DFT results

[PBE] WC-type MoN (P-6m2), (11-20) surface, 5.7 Å film: electronic DOS g(E_F) = 0.407 states/eV per atom
[LDA] TiPS3 (R-3, no. 148): electronic DOS g(E_F) = 0.606 states/eV per atom
[PBEsol] L12 FeNi3 (Pm-3m, no. 221), (111) face, t_film = 4.0 Å (remark: doubtful): electronic DOS g(E_F) = 1.213 states/eV per atom
[r2SCAN] Zr2CN (P4/mmm), (110) surface, 11.5 Å film: electronic DOS g(E_F) = 0.206 states/eV per atom
[r2SCAN] Mn3Pt (P6_3/mmc, no. 194), (0001) face, t_film = 7.9 Å (remark: doubtful): electronic DOS g(E_F) = 0.581 states/eV per atom
[LDA] FeB-type TiSi (Pnma), (010) surface, 7.2 Å film: electronic DOS g(E_F) = 0.623 states/eV per atom
[r2SCAN+SOC] 1T-TiSSe, 2D form, 3-layer: electronic DOS g(E_F) = 0.140 states/eV per atom
[PBEsol] RhCo (Amm2, no. 38), (010) face, t_film = 7.4 Å: electronic DOS g(E_F) = 1.547 states/eV per atom, DOS spin polarization near E_F = -31.73 %, max. atomic spin moment m_s = 1.922 Bohr magnetons